Calculated properties

Ga3P2As (P3m1) was studied in PET-OMat-S (machine-learned potential), where its single-crystal elastic constant C44 equals 40.64 GPa.